First-principles data

Compound & System & Functional & Remark & Result \\
\hline
am-InGaZnO$_4$ & Ga atom (bonded to 4 O; 3.88 Å from the defect) at an O vacancy holding one H (charge +1; as H on metal; the missing O was bonded to 2 Ga and 1 Zn; nearest metals Ga at 1.8 Å, Zn at 2.0 Å, Ga at 2.8 Å, Zn at 3.2 Å and In at 3.3 Å) & LAK on r²SCAN geometries & such values missed their lab check; a learned potential made the glass & ⁷¹Ga NMR quadrupolar coupling parameter C_Q -12.5 MHz \\
OH-terminated amorphous SiO$_2$ (4.1 OH nm⁻²) & reaction O-H* + Ru(tmm)(CO)3 → O-Ru(CO)3(tmm·H)* (Ru(tmm)(CO)3 = tricarbonyl(trimethylenemethane)ruthenium) at a full inhibitor layer of trimethoxy(phenyl)silane (bound by SiPh(OMe)3 + H* → SiC8H11O2* + CH4O; 2.1 per nm²), less one molecule per cell,, 1.45 nm² supercell, gas pressure 10 Pa & transition-state theory on ωB97M-V//r²SCAN+rVV10 & not checked against measurements; from a constrained structure, not a true saddle; one patch of a glass that a learned potential made; the product can fall back, so it assumes a further step that takes 1 s; the reference layer relaxed to a lower form; the slab has a lower form; with estimated vibrations & log10(r$_{net}$ / s⁻¹) per site at 150 °C, competing reactions neglected -12.2; log10(r$_{net}$ / s⁻¹) per site at 250 °C, competing reactions neglected -10.2; log10(r$_{net}$ / s⁻¹) per site at 350 °C, competing reactions neglected -9.2 \\